Calculated properties

Within HSE06 ΔSCF on r2SCAN geometries, an O atom (of a hydroxyl; neighbours Ga at 1.95 Å (which has 4 O), Ga at 2.07 Å (5 O), In at 2.53 Å (6 O); H at 0.981 Å; 0.98 Å from the defect) at interstitial H (charge -1; as a hydroxyl; nearest metals Ga at 2.5 Å, Ga at 2.5 Å, Zn at 2.6 Å, Zn at 3.0 Å and In at 3.3 Å) in amorphous InGaZnO4 (remark: a learned potential made the glass; it may ionize in a larger cell; metals trap two of the electrons, and in HSE06 such forms are almost never as stable as charge +1; includes a lasting rearrangement of the glass; without the cell's charged background, about 0.2 eV higher per unit of positive charge) is found to have an O 1s core-level shift (CLS) from the mean O binding energy in the pristine film of 1.54 eV.